First-principles data

ZrNH (space group Pnma) was studied in HSE06, where its theoretical bandgap energy equals 1.31 eV.

PdMn3 (space group P63/mmc, no. 194) was studied in r2SCAN, where its shear elastic modulus equals 54 GPa and its E-modulus equals 137 GPa.

Within r2SCAN, Nb4MnBaO8 (space group P4/m, no. 83) (remark: the magnetic order is undecided) is found to have a magnetic moment per atom of 0.00 μ_B/atom.

Within r2SCAN+rVV10, Al2BeGe2As4 (space group C2, no. 5) is found to have a magnetic moment per atom of 0.00 μ_B/atom.

Al2ZnGeSe6 (space group P-4, no. 81) was studied in r2SCAN+rVV10, where its formation energy equals -0.76 eV/atom.

Sc2NiO4 (space group P21/c, no. 14) was studied in r2SCAN+U, where its D_calc equals 4.57 g cm⁻³ and its energy above the convex hull of competing phases equals 59 meV/atom.

Bi2Sb2PoSe2 (space group R-3m, no. 166) was studied in r2SCAN+D4, where its D_calc equals 7.71 g cm⁻³, its energy above the convex hull of competing phases equals 61 meV/atom and its DOS at the Fermi level equals 0.04 per eV per atom.

Ga4Si5O15 (space group C2, no. 5) (no spin) was studied in r2SCAN, where its formation energy equals -2.58 eV/atom.

Ag2Ti (space group P-3m1, no. 164) was studied in PBEsol+DMFT at 600 K with a fixed double counting, paramagnetic, where its E_g (DMFT, paramagnetic) equals 0.0 eV, its m*/m_DFT from DMFT equals 1.23, its DMFT Sommerfeld coefficient per mole of formula units equals 8.6 mJ/(mol K²), its maximum root-mean-square z component of the instantaneous local moment in DMFT equals 1.72 Bohr magnetons and its largest screened local moment along one axis from paramagnetic DMFT equals 0.32 Bohr magnetons.

Within r2SCAN+U, Ni3GeO5 (space group P21) is found to have a largest atomic magnetic moment of 1.67 Bohr magnetons, a saturation magnetic polarisation J_s of 0.23 T and a FM stabilisation energy against the most favourable competing order of -12 meV per magnetic atom.

Within r2SCAN, ZrLaO2 (space group P3, no. 143) is found to have a D_calc of 6.52 g cm⁻³ and an energy above the convex hull of competing phases of 100 meV/atom.

Within r2SCAN+DMFT at 600 K with a fixed double counting, Mn2Mo (space group P63/mmc, no. 194) (double counting: fixed, bands: r2scan, kelvin: 600) is found to have a magnetic-ion share of the DMFT DOS at the gap edge where that share is smaller (0 if gapless or if a wide band sets the gap) of 0.00 %.